| formula | space group | system | functional | result |
|---|---|---|---|---|
| post-perovskite calcium ruthenium trioxide | - | - | DFT-PBEsol | bulk modulus 178 GPa |
| CuInSb | P2_1/m | - | DFT-PBEsol | aggregate compressional wave velocity VP 3.094 km/s; transverse elastic wave velocity in the polycrystal 1.264 km/s; Debye temperature derived from elastic moduli 153.3 K |
| Ruddlesden-Popper dibarium stannate | I4/mmm | under uniaxial strain of +4.5% in the [100] direction | DFT-HSE06 | computed minimum direct band gap 4.555 eV |
| Al3InP3Sb | P3m1 | - | DFT (LDA) | computed minimum direct band gap 0.385 eV |